r²SCAN, averaged at 300 K, over all directions predicts that Ca$_2$P$_2$Se$_6$ in P2$_1$/c, no. 14 has an avg. m$_h$* of 1.82 m0.